Relaxed structures from a DFT study of an As vacancy near the interface of HfO2 on GaAs(110)

They can include metastable forms and reference structures, such as a clean host or a free molecule. Learned potentials proposed many of the starting structures, and made any amorphous part.

A periodic cell (As95Ga96H8Hf78O156, charge +2, net moment 1 μB), relaxed in HSE06:
433
Lattice="11.3358 12.0234 0 -11.3358 12.0234 0 -0.0142 0.5917 27.5038" pbc="T T T"
As -4.289 12.133 -0.003
Ga -3.126 14.286 0.115
Ga 8.21 14.288 0.117
As -10.089 12.128 0.3
As 1.249 12.126 0.308
As -4.434 16.39 0.285
As 6.901 16.391 0.292
As 1.316 4.037 0.429
Ga -8.51 14.069 0.429
Ga 2.83 14.068 0.438
As 1.32 16.06 0.439
Ga -2.645 10.369 0.481
Ga 8.692 10.373 0.473
Ga -2.834 6.161 0.634
As 7.333 8.317 0.648
Ga -8.676 10.156 0.576
Ga 2.661 10.151 0.574
Ga -2.835 18.187 0.628
As 1.298 8.073 0.724
As -4.004 8.314 0.655
As 1.291 20.104 0.72
Ga 2.629 6.016 0.795
Ga 2.624 18.048 0.802
As -1.525 2.175 2.195
Ga -5.493 12.211 2.195
Ga 5.844 12.212 2.197
As -1.525 14.197 2.197
Ga 0.013 0.228 2.398
As -7.027 10.245 2.375
As 4.309 10.245 2.374
Ga 0.014 12.25 2.405
As -7.041 14.143 2.409
As 4.295 14.142 2.418
Ga -5.68 16.195 2.407
Ga 5.654 16.196 2.414
Ga -0.035 4.085 2.458
As 4.32 6.208 2.498
Ga -5.64 8.24 2.506
Ga 5.697 8.242 2.499
Ga -0.034 16.108 2.462
As 4.317 18.232 2.504
As -1.38 22.274 2.55
As -1.387 6.139 2.567
As -1.379 10.248 2.555
As -1.386 18.163 2.56
Ga -0.086 8.199 2.702
Ga -0.089 20.225 2.7
As -4.26 12.197 4.348
As 7.075 12.199 4.349
Ga -2.825 14.182 4.304
Ga 8.511 14.184 4.302
As 1.461 4.158 4.404
Ga -8.473 10.245 4.399
Ga 2.865 10.246 4.4
As -9.908 12.241 4.423
As 1.427 12.241 4.429
Ga -8.423 14.188 4.433
Ga 2.914 14.187 4.444
As -4.258 16.175 4.413
As 1.46 16.179 4.409
As 7.074 16.175 4.422
Ga -2.869 6.157 4.506
Ga 2.854 6.19 4.477
As -4.236 8.199 4.501
As 7.103 8.202 4.493
Ga -2.845 10.222 4.502
Ga 8.493 10.226 4.5
Ga -2.868 18.183 4.498
Ga 2.852 18.211 4.484
As 1.468 20.236 4.55
As 1.469 8.214 4.553
As -1.411 2.188 6.337
As -1.414 14.21 6.344
Ga 0.016 0.195 6.444
Ga 0.023 4.18 6.389
As -7.087 10.213 6.43
As 4.25 10.217 6.428
Ga -5.655 12.201 6.362
Ga 5.686 12.203 6.369
Ga -5.659 16.198 6.428
Ga 0.023 16.201 6.394
Ga 5.68 16.195 6.444
As -1.402 6.186 6.467
As 4.278 6.191 6.476
Ga -5.674 8.205 6.476
Ga 0.013 8.197 6.524
Ga 5.668 8.214 6.468
As -1.392 10.205 6.482
Ga 0.016 12.218 6.452
As -7.066 14.198 6.466
As 4.27 14.196 6.476
As -1.4 18.209 6.457
As 4.272 18.207 6.486
Ga 0.013 20.223 6.519
As -1.391 22.23 6.482
Ga 8.513 14.213 8.35
As 1.453 4.2 8.382
Ga -8.511 10.218 8.437
Ga 2.833 10.223 8.442
As -4.225 12.189 8.359
As 7.113 12.195 8.365
Ga -2.831 14.21 8.352
As -4.246 16.214 8.436
As 1.448 16.21 8.387
Ga -2.832 18.225 8.443
Ga -2.833 6.192 8.457
Ga 2.86 6.202 8.475
As -4.245 8.211 8.473
As 1.444 8.195 8.51
As 7.097 8.219 8.463
Ga -2.797 10.19 8.485
Ga 8.545 10.203 8.492
As -9.932 12.212 8.489
As 1.404 12.214 8.492
Ga -8.505 14.197 8.453
Ga 2.845 14.193 8.472
As 7.088 16.209 8.452
Ga 2.859 18.214 8.493
As 1.444 20.211 8.505
As -1.363 2.219 10.336
Ga -5.685 12.196 10.31
Ga 5.682 12.206 10.344
Ga 0.049 4.216 10.359
Ga 5.653 8.262 10.439
As -1.383 14.221 10.351
Ga -5.743 16.221 10.384
Ga 0.055 16.22 10.371
Ga 5.631 16.203 10.44
As -1.4 18.205 10.431
As -1.419 6.191 10.458
As 4.26 6.239 10.503
Ga 0.057 8.143 10.528
Ga -5.688 8.232 10.452
As -7.139 10.22 10.471
As -1.329 10.168 10.486
As 4.2 10.237 10.467
Ga -11.318 12.226 10.537
Ga 0.03 12.217 10.549
As -7.098 14.188 10.475
As 4.238 14.186 10.488
As 4.262 18.236 10.517
Ga 0.049 20.18 10.515
As -1.339 22.198 10.506
As -4.064 12.193 12.185
As 7.287 12.205 12.212
As 1.523 4.189 12.325
Ga -2.795 14.304 12.32
Ga 8.504 14.322 12.259
As 1.528 16.199 12.325
Ga -2.92 18.285 12.337
Ga -2.95 6.213 12.372
As 7.029 8.258 12.444
Ga -8.648 10.217 12.444
As -4.279 16.218 12.358
As 7.021 16.226 12.447
As -4.316 8.243 12.47
Ga -2.719 10.106 12.475
Ga 8.582 10.145 12.495
Ga 2.738 10.223 12.483
Ga 2.957 6.169 12.603
As 1.441 8.137 12.58
Ga -8.419 14.176 12.582
Ga 2.915 14.159 12.588
Ga 2.973 18.173 12.631
As 1.441 20.135 12.56
As 1.363 12.242 12.651
As -9.98 12.251 12.658
Ga -5.476 11.436 13.88
Ga 5.686 12.128 13.942
Ga 0.009 16.555 14.143
As -1.303 2.375 14.208
Ga 0.015 4.541 14.16
As -1.286 14.388 14.239
As -1.671 6.255 14.426
Ga -0.169 8.21 14.437
As 4.148 10.267 14.406
As -1.663 18.283 14.403
Ga -0.154 20.239 14.423
Ga -5.696 8.161 14.53
Ga 5.676 8.344 14.503
As -7.34 10.147 14.486
Ga 5.699 16.17 14.538
Ga -5.336 16.722 14.451
Ga -0.197 12.238 14.645
Ga 11.099 12.246 14.631
As 4.338 14.092 14.578
As 4.266 6.28 14.746
As -1.561 10.221 14.684
As -1.551 22.227 14.686
As 4.267 18.175 14.759
H -2.332 14.462 15.33
H 8.986 14.455 15.301
O 1.214 5.152 15.393
O 1.161 17.095 15.438
O -4.972 11.712 15.62
O 6.473 11.69 15.609
H -4.785 8.542 15.745
H 6.619 8.484 15.742
O -4.271 16.227 15.903
O 7.008 16.155 15.976
O 0.393 8.049 16.328
O 0.41 20.056 16.312
O 0.066 0.736 16.508
O 0.09 12.767 16.519
Hf 4.365 11.947 16.63
Hf -3.021 5.615 16.75
Hf -6.926 11.854 16.698
Hf -2.949 17.71 16.788
Hf 1.553 18.283 16.849
Hf 1.547 6.283 16.864
O -2.686 7.913 17.224
O -2.655 19.907 17.228
O -2.303 3.812 17.331
O -8.239 13.277 17.265
O -2.298 15.87 17.338
Hf -1.081 21.103 17.345
O -4.814 6.318 17.438
Hf -1.102 9.071 17.357
Hf 7.224 11.605 17.395
Hf -4.038 11.691 17.403
O -5.478 13.26 17.429
O -4.783 18.321 17.442
O -8.556 10.777 17.535
O 2.729 10.772 17.496
O 3.074 13.232 17.48
O 5.858 13.219 17.48
O 3.231 7.499 17.628
O -2.824 13.384 17.607
Hf -4.409 14.947 17.599
Hf 6.92 14.891 17.642
Hf -0.956 2.341 17.658
O 2.888 4.934 17.712
O 8.537 13.329 17.72
Hf -0.936 14.393 17.663
O 2.883 16.949 17.724
O 3.229 19.509 17.653
O -5.936 10.533 17.849
O 5.364 10.518 17.77
O -2.335 10.698 17.805
O 8.975 10.653 17.827
O -6.252 15.826 17.779
O 5.089 15.817 17.871
O 0.196 5.522 18.024
Hf 4.643 5.954 18.009
Hf -10.032 12.219 18.028
O 0.188 17.573 18.04
Hf 4.635 17.96 18.033
Hf 1.296 12.214 18.071
O 1.096 2.464 18.183
O 1.076 14.506 18.215
Hf -8.134 15.05 18.359
Hf 3.206 15.054 18.404
Hf -7.634 9.266 18.535
Hf 3.701 9.309 18.487
O -2.627 5.964 18.745
O 0.038 10.434 18.718
O 0.095 22.46 18.65
O -2.612 18.01 18.79
Hf -3.916 7.582 18.936
Hf -3.928 19.607 18.961
O -0.5 0.944 19.128
O -0.699 7.937 19.058
O -0.541 12.973 19.116
O -0.675 19.984 19.061
O -6.061 7.779 19.24
O 5.272 7.751 19.227
O -4.048 11.807 19.461
O 7.246 11.79 19.495
Hf -0.795 5.927 19.645
Hf -1.968 11.673 19.64
Hf 9.319 11.728 19.599
O -4.181 15.245 19.637
O -0.91 3.464 19.673
O 7.153 15.246 19.673
O -0.918 15.49 19.68
Hf -0.778 17.981 19.674
O 2.155 9.08 19.872
O -3.627 9.3 19.861
O 7.68 9.283 19.896
O -9.353 12.73 19.929
O 2.161 21.095 19.883
O 2.252 3.757 20.036
O 1.928 12.724 19.994
O -6.988 14.176 19.995
O -6.395 17.248 19.954
O 4.923 17.268 19.997
O 4.338 14.178 20.055
O 2.248 15.787 20.064
O -7.128 10.358 20.246
O 4.213 10.359 20.225
Hf 0.733 2.412 20.432
Hf 0.171 9.137 20.398
Hf 0.169 21.208 20.383
Hf 0.72 14.45 20.457
Hf -5.049 10.483 20.634
Hf 6.277 10.486 20.672
O -4.083 6.843 20.837
O -4.1 18.85 20.842
Hf -2.558 3.401 20.938
Hf -2.564 15.42 20.934
O 0.668 6.387 21.028
O -2.384 13.267 20.977
O 8.94 13.286 20.971
Hf -5.808 15.472 20.957
Hf 5.529 15.48 20.989
O -1.182 10.592 21.124
O 0.683 18.404 21.058
O -1.212 22.641 21.072
O -1.932 5.291 21.227
Hf -7.829 12.616 21.232
O -1.93 17.308 21.238
Hf 5.248 6.771 21.277
Hf 3.488 12.621 21.257
Hf 5.267 18.831 21.281
O 3.285 7.06 21.436
O 3.299 19.098 21.467
Hf 2.254 5.163 21.557
O -5.89 12.125 21.575
O 5.419 12.11 21.627
Hf 2.275 17.188 21.587
O -1.283 8.044 21.7
O -1.266 20.082 21.673
Hf -8.207 9.168 21.778
Hf 3.13 9.16 21.754
O -6.033 8.833 21.888
O 5.286 8.807 21.882
O 0.172 1.282 22.073
O 0.892 3.692 22.103
O 0.165 13.315 22.096
O 0.903 15.718 22.13
O -4.122 16.354 22.104
O 7.222 16.361 22.122
O 1.15 8.902 22.242
O -7.214 16.326 22.22
O 1.143 20.952 22.238
O -3.806 10.846 22.322
O 4.114 16.304 22.26
O 7.529 10.852 22.351
Hf -3.158 6.263 22.593
O -8.271 11.081 22.564
O 3.053 11.06 22.567
O -8.432 13.907 22.555
O 2.896 13.893 22.602
Hf -3.167 18.279 22.593
O -5.412 14.342 22.698
O 5.931 14.343 22.724
Hf -2.137 21.601 22.739
Hf -2.135 9.574 22.765
O -2.018 2.989 22.854
Hf -1.663 12.923 22.884
Hf 9.673 12.922 22.868
O -2.028 15.011 22.852
Hf 0.197 7.243 23.079
Hf 0.2 19.276 23.073
O -5.454 6.511 23.191
O -5.458 18.526 23.19
O -3.588 20.288 23.331
O 1.773 5.888 23.376
O -3.588 8.268 23.356
Hf -5.08 12.276 23.387
Hf 6.258 12.275 23.42
O 1.78 17.924 23.395
O -1.349 6.05 23.626
O -1.352 18.088 23.625
Hf 0.951 2.413 23.74
O -1.32 11.146 23.819
Hf 0.956 14.433 23.762
O -1.303 23.168 23.791
Hf 5.808 8.645 23.916
Hf -5.524 8.655 23.926
O 3.534 8.831 23.949
Hf -7.11 15.071 23.947
O -7.803 8.851 23.952
O -3.434 13.159 24.041
O 7.917 13.161 24.044
Hf 4.228 15.062 23.984
Hf -3.737 15.204 24.022
Hf 7.604 15.206 24.024
O -1.072 8.596 24.194
O -1.08 20.629 24.179
O -5.794 10.613 24.294
O 5.535 10.6 24.301
O -3.522 5.321 24.489
O -6.745 12.983 24.467
O 4.592 12.974 24.497
O -3.527 17.339 24.481
O -0.616 1.445 24.602
Hf -7.917 11.386 24.562
Hf 3.416 11.375 24.562
O -0.618 13.468 24.621
O -9.614 12.442 24.66
O 1.718 12.433 24.675
O 2.428 3.217 24.819
O 4.005 5.041 24.776
O 2.425 15.245 24.847
O 4.01 17.062 24.804
O 0.186 4.224 24.894
O 0.182 16.255 24.903
O -5.421 15.557 25.007
O 5.927 15.559 25.023
O 0.887 7.272 25.171
Hf -5.524 17.701 25.207
Hf 5.82 17.704 25.213
O 0.881 19.311 25.171
Hf 2.032 5.248 25.286
O 0.958 9.869 25.344
Hf 2.032 17.276 25.301
O 0.957 21.9 25.337
Hf -1.515 5.087 25.389
Hf -0.029 11.665 25.414
Hf -1.52 17.115 25.383
Hf -0.029 23.693 25.398
O -5.65 7.622 25.567
O 5.695 7.618 25.562
Hf 2.55 8.534 25.678
Hf 2.546 20.568 25.684
O -2.517 3.374 25.793
O -2.524 15.398 25.786
Hf -0.599 8.571 26.102
Hf -0.606 20.6 26.087
O -7.919 10.322 26.314
O 3.416 10.311 26.313
O 3.114 6.762 26.42
O 3.105 18.796 26.425
O -1.597 6.783 26.576
O -1.325 10.423 26.609
O -1.601 18.811 26.567
O -1.328 22.458 26.594
H -7.459 14.642 26.782
H 3.885 14.636 26.792
H -4.92 8.856 26.965
H 6.419 8.857 26.957
As 7.031 12.728 27.5

A periodic cell (As95Ga96H8Hf78O156, charge +1), relaxed in HSE06:
433
Lattice="11.3358 12.0234 0 -11.3358 12.0234 0 -0.0142 0.5917 27.5038" pbc="T T T"
As -4.306 12.146 0.017
Ga -3.129 14.289 0.139
Ga 8.226 14.302 0.085
As -10.079 12.123 0.317
As 1.231 12.127 0.304
As -4.429 16.397 0.313
As 6.9 16.393 0.267
As 1.299 4.033 0.411
Ga -8.516 14.073 0.429
Ga 2.819 14.064 0.442
Ga -2.66 10.372 0.454
Ga 8.706 10.377 0.48
As 1.319 16.067 0.453
Ga -2.84 6.169 0.596
As -4.021 8.317 0.643
Ga -8.662 10.15 0.59
Ga 2.635 10.145 0.572
As 1.245 8.08 0.694
As 7.341 8.323 0.658
Ga -2.828 18.189 0.651
Ga 2.588 6.029 0.782
Ga 2.641 18.045 0.814
As 1.319 20.101 0.75
As -1.53 2.174 2.184
Ga -5.501 12.222 2.218
Ga 5.84 12.212 2.18
As -1.533 14.203 2.212
Ga 0.012 0.23 2.408
Ga -0.045 4.088 2.442
As -7.025 10.25 2.395
As 4.295 10.248 2.362
Ga -0.005 12.25 2.401
As 4.288 14.141 2.417
As -7.053 14.153 2.413
Ga -5.696 16.208 2.412
Ga 5.653 16.193 2.396
As -1.404 6.141 2.541
As 4.296 6.219 2.476
Ga -5.642 8.244 2.51
Ga 5.686 8.246 2.494
As -1.405 10.252 2.539
Ga -0.039 16.114 2.477
As 4.323 18.23 2.52
As -1.386 18.17 2.584
As -1.38 22.276 2.565
Ga -0.111 8.204 2.685
Ga -0.083 20.229 2.715
As 7.062 12.195 4.34
Ga -2.841 14.193 4.316
Ga 8.5 14.178 4.287
As 1.445 4.168 4.392
Ga 2.85 10.248 4.39
Ga -8.479 10.252 4.412
As -9.916 12.247 4.437
As -4.28 12.209 4.378
As 1.411 12.242 4.423
Ga -8.437 14.198 4.434
Ga 2.903 14.185 4.442
As -4.274 16.187 4.415
As 1.451 16.18 4.424
As 7.064 16.17 4.409
Ga -2.885 6.156 4.484
Ga 2.837 6.203 4.457
As -4.249 8.201 4.508
As 1.444 8.222 4.534
As 7.088 8.207 4.495
Ga -2.866 10.232 4.494
Ga 8.485 10.226 4.508
Ga -2.878 18.191 4.513
Ga 2.845 18.211 4.493
As 1.467 20.241 4.57
As -1.426 2.185 6.324
Ga 0.003 4.182 6.374
As -1.426 6.189 6.447
As -7.105 10.22 6.448
As 4.225 10.219 6.424
Ga -5.678 12.215 6.401
Ga -0.006 12.225 6.446
Ga 5.669 12.197 6.361
As -1.432 14.217 6.352
Ga -5.677 16.214 6.424
Ga 0.01 16.207 6.41
Ga 5.663 16.189 6.431
Ga 0.001 0.194 6.456
As 4.26 6.205 6.453
Ga -5.698 8.209 6.48
Ga -0.017 8.206 6.502
Ga 5.66 8.225 6.476
As -1.422 10.216 6.476
As -7.087 14.214 6.468
As 4.252 14.192 6.474
As -1.407 18.218 6.468
As 4.257 18.204 6.496
Ga 0.009 20.226 6.538
As -1.402 22.23 6.496
Ga 8.492 14.197 8.33
As 1.42 4.203 8.367
Ga -2.873 6.201 8.428
Ga 2.834 6.204 8.442
Ga 2.795 10.23 8.432
As -4.264 12.216 8.415
As 7.094 12.185 8.356
Ga -8.528 14.201 8.449
Ga -2.847 14.226 8.365
As -4.246 16.238 8.409
As 1.419 16.213 8.412
As 7.072 16.202 8.434
As -4.278 8.221 8.478
As 1.411 8.197 8.482
As 7.09 8.233 8.476
Ga -8.534 10.212 8.454
Ga -2.847 10.215 8.471
Ga 8.555 10.213 8.523
As -9.945 12.212 8.504
As 1.368 12.225 8.492
Ga 2.819 14.197 8.468
Ga -2.829 18.243 8.459
Ga 2.84 18.212 8.504
As 1.42 20.204 8.539
As -1.386 2.195 10.311
Ga -0.031 4.219 10.313
Ga 5.653 12.188 10.33
As -1.471 6.204 10.425
As 4.229 6.217 10.45
Ga 5.614 8.249 10.435
As 4.164 10.231 10.45
Ga -5.72 12.199 10.395
As -7.115 14.217 10.45
As -1.444 14.247 10.384
Ga -5.693 16.219 10.375
Ga 0.019 16.231 10.403
Ga 5.609 16.192 10.418
Ga -5.708 8.232 10.474
Ga -0.011 8.171 10.472
As -7.155 10.218 10.484
As -1.373 10.197 10.454
Ga -0.019 12.25 10.549
As 4.219 14.178 10.473
As -1.455 18.202 10.482
As 4.247 18.229 10.526
Ga -11.268 12.255 10.598
Ga 0.03 20.17 10.568
As -1.32 22.217 10.551
As 7.262 12.155 12.189
Ga 8.473 14.266 12.223
As 1.387 4.252 12.28
Ga -2.992 6.198 12.347
As -4.1 12.184 12.291
Ga -2.905 14.336 12.339
As 6.972 8.23 12.449
As 1.478 16.197 12.365
As 7.011 16.188 12.415
Ga -3.028 18.234 12.383
Ga 2.812 6.245 12.475
As -4.323 8.245 12.496
As 1.36 8.202 12.505
Ga -2.714 10.116 12.469
Ga 8.565 10.101 12.523
Ga -8.611 10.27 12.483
Ga 2.713 10.254 12.474
As -4.446 16.209 12.482
As 1.329 12.262 12.634
Ga 2.881 14.165 12.56
Ga -8.339 14.426 12.595
Ga 2.933 18.159 12.628
As 1.455 20.173 12.605
As -9.852 12.376 12.722
Ga -6.607 16.031 13.761
Ga 5.676 12.045 13.927
Ga -5.244 11.3 14.133
As -1.353 2.287 14.174
Ga -0.086 4.451 14.173
As -1.385 14.369 14.242
Ga -0.063 16.506 14.205
As -1.706 6.263 14.399
Ga -0.151 8.2 14.436
As 4.129 10.197 14.389
As -1.71 18.259 14.383
Ga -0.187 20.183 14.44
Ga -5.742 8.11 14.539
Ga 5.552 8.167 14.466
As -7.279 10.166 14.508
As 4.302 14.006 14.543
Ga 5.661 16.042 14.476
As 4.019 6.192 14.618
Ga 11.149 12.203 14.628
As -1.51 10.229 14.669
Ga -0.184 12.294 14.66
As 4.275 18.092 14.735
As -1.54 22.205 14.692
H 8.927 14.346 15.254
H -2.392 14.441 15.37
O 1.121 17.002 15.48
O 0.953 4.894 15.581
O 6.483 11.633 15.596
H 6.46 8.267 15.733
H -4.894 8.474 15.826
O -4.728 11.218 15.89
O 7.004 15.933 15.905
O 0.419 7.992 16.294
O 0.394 19.975 16.329
O 0.093 0.655 16.509
O 0.195 12.835 16.504
O -3.932 15.861 16.462
Hf -3.031 5.343 16.568
Hf 4.4 11.863 16.622
Hf 1.657 6.188 16.79
Hf -6.861 11.706 16.795
Hf -2.864 17.482 16.792
Hf 1.623 18.238 16.822
O -1.334 16.236 16.994
O -5.653 13.197 17.172
O -2.284 3.685 17.308
O -4.738 6.209 17.317
O -2.918 8.575 17.312
Hf -0.926 9.24 17.316
O -8.263 13.111 17.336
O -2.657 19.825 17.261
Hf 7.247 11.475 17.385
Hf -1.086 20.996 17.394
Hf -3.967 10.366 17.53
O 2.832 10.739 17.489
O 5.885 13.098 17.513
O 3.16 13.206 17.468
O -4.791 18.226 17.51
O 2.978 4.809 17.564
O 3.311 7.41 17.635
O -8.622 10.633 17.572
Hf -0.738 14.514 17.635
O 2.991 16.844 17.619
O 3.258 19.427 17.567
Hf -0.915 2.218 17.651
O 5.421 10.406 17.743
O 8.567 13.216 17.712
Hf 6.951 14.74 17.652
O 9 10.565 17.832
O -2.076 10.954 17.793
Hf -4.522 14.625 17.825
O -6.076 10.234 17.934
O 5.182 15.741 17.858
O -6.24 15.755 18.012
Hf 4.683 17.863 17.956
Hf 4.698 5.847 18.116
Hf -10.014 12.122 18.053
Hf 1.383 12.22 18.07
O -2.572 13.771 18.129
O 1.106 2.403 18.178
O 0.49 5.657 18.249
O 1.224 14.532 18.264
Hf -8.12 14.956 18.349
O 0.61 17.718 18.349
O -2.421 6.124 18.363
Hf 3.287 15.009 18.426
Hf 3.754 9.237 18.484
O 0.323 10.389 18.488
Hf -7.747 9.126 18.563
O 0.068 22.359 18.723
Hf -3.933 7.434 18.808
O -2.574 17.817 18.806
O -0.727 8.102 19.014
Hf -3.872 19.479 18.951
O 10.863 12.872 19.121
O -0.79 19.918 19.144
O -6.098 7.593 19.163
O -4.165 11.722 19.231
O -0.34 12.986 19.199
O 5.304 7.697 19.288
O -4.007 9.295 19.473
O 7.282 11.718 19.488
Hf -2.145 12.134 19.488
O -0.897 3.348 19.621
Hf -0.736 6.132 19.624
Hf 9.347 11.646 19.601
O 7.214 15.199 19.657
Hf -0.73 17.891 19.713
O -4.229 15.224 19.818
O -0.831 15.562 19.758
O 2.19 9.083 19.862
O 7.67 9.197 19.882
O 2.112 20.97 19.947
O 2.294 3.73 20.009
O -9.362 12.69 19.95
O 2.045 12.699 20.002
O -6.988 14.106 20.047
O 4.997 17.196 19.954
O 4.429 14.143 20.066
O 2.348 15.782 20.104
O -6.487 17.24 20.097
O 4.273 10.312 20.215
Hf 0.178 9.327 20.332
O -7.233 10.365 20.282
Hf 0.755 2.4 20.405
Hf 0.125 21.119 20.448
Hf 0.801 14.44 20.467
Hf -5.164 10.516 20.593
O -4.031 6.862 20.739
Hf 6.321 10.424 20.682
Hf -2.492 3.361 20.892
O -1.299 10.697 20.881
O -4.071 18.79 20.881
O 8.969 13.237 20.963
Hf -5.857 15.439 21.033
Hf -2.561 15.502 20.986
Hf 5.59 15.464 20.988
O -1.95 5.312 21.052
O 0.689 6.387 21.066
O -2.494 13.375 21.068
O -1.213 22.601 21.127
O 0.666 18.416 21.158
Hf 5.283 18.794 21.203
Hf 5.284 6.814 21.305
Hf -7.868 12.573 21.268
Hf 3.561 12.625 21.281
O -1.902 17.353 21.334
Hf 2.302 5.152 21.54
O 3.302 7.083 21.481
O 3.336 19.062 21.461
O -1.235 8.115 21.571
O 5.476 12.074 21.638
O -5.899 12.159 21.56
Hf 2.289 17.188 21.605
Hf 3.143 9.169 21.732
O -6.022 8.813 21.812
O -1.285 20.065 21.773
Hf 3.111 21.156 21.821
O 5.308 8.823 21.932
O 0.205 1.27 22.062
O 0.931 3.684 22.075
O 0.183 13.334 22.103
O 7.279 16.35 22.084
O 1.131 8.996 22.186
O -3.85 10.804 22.226
O 0.946 15.726 22.161
O -4.118 16.364 22.199
O -7.269 16.262 22.324
O 4.172 16.309 22.254
O 1.14 20.936 22.31
O 7.558 10.826 22.38
Hf -3.133 6.26 22.52
Hf -2.111 9.633 22.634
O -8.25 11.041 22.625
O 3.094 11.066 22.571
O -8.43 13.855 22.622
O 2.927 13.908 22.605
O 5.978 14.328 22.723
Hf -3.158 18.292 22.666
O -1.965 2.982 22.82
O -5.412 14.337 22.765
Hf -2.128 21.591 22.814
Hf 9.713 12.896 22.852
Hf -1.635 12.983 22.898
O -1.998 15.063 22.912
Hf 0.234 7.283 23.004
O -5.393 6.505 23.117
Hf 0.206 19.251 23.136
O -3.539 8.277 23.228
O -5.456 18.533 23.237
O 1.8 5.906 23.358
Hf -5.062 12.271 23.374
Hf 6.299 12.256 23.428
O 1.829 17.931 23.434
O -3.592 20.29 23.412
O -1.322 6.069 23.515
Hf 0.974 2.413 23.72
O -1.292 11.166 23.735
O -1.341 18.082 23.71
Hf -5.466 8.643 23.846
Hf 0.993 14.446 23.78
O -1.271 23.164 23.824
Hf 5.797 8.643 23.969
O -7.757 8.784 23.953
O 3.528 8.855 23.962
O -3.419 13.144 24.041
O 7.962 13.16 24.032
Hf -7.105 15.046 24.033
Hf 4.268 15.068 23.97
Hf 7.648 15.197 23.983
O -1.083 8.625 24.099
Hf -3.733 15.208 24.056
O -5.762 10.59 24.261
O 5.558 10.604 24.344
O -1.071 20.619 24.255
O -3.478 5.327 24.427
O -6.694 12.959 24.517
O 4.62 12.977 24.486
O -0.578 1.438 24.593
Hf -7.884 11.384 24.602
Hf 3.442 11.379 24.562
O -0.598 13.483 24.635
O -3.515 17.338 24.555
O -9.579 12.425 24.706
O 1.736 12.437 24.676
O 0.188 4.245 24.84
O 4.012 5.023 24.845
O 4.055 17.071 24.803
O 2.412 3.216 24.852
O 2.475 15.246 24.857
O 0.224 16.244 24.931
O 5.978 15.566 24.995
O 0.861 7.293 25.125
O -5.405 15.555 25.066
Hf -5.515 17.7 25.243
Hf 5.871 17.706 25.169
O 0.906 19.294 25.224
Hf -1.502 5.117 25.316
Hf 2.027 5.261 25.261
O 0.94 9.878 25.313
Hf 2.076 17.27 25.322
Hf -0.023 11.675 25.395
Hf -1.488 17.089 25.441
O 0.986 21.888 25.372
Hf 0 23.688 25.416
O -5.541 7.626 25.5
O 5.66 7.614 25.612
Hf 2.525 8.549 25.67
Hf 2.576 20.552 25.684
O -2.488 3.404 25.767
O -2.502 15.378 25.831
Hf -0.634 8.586 26.011
Hf -0.579 20.592 26.144
O -7.884 10.295 26.335
O 3.395 10.32 26.317
O 3.068 6.779 26.412
O 3.156 18.797 26.449
O -1.62 6.8 26.515
O -1.354 10.441 26.555
O -1.576 18.797 26.619
O -1.302 22.458 26.628
H -7.455 14.626 26.786
H 3.883 14.631 26.807
H -4.949 8.862 26.963
H 6.43 8.856 26.965
As 7.047 12.732 27.488
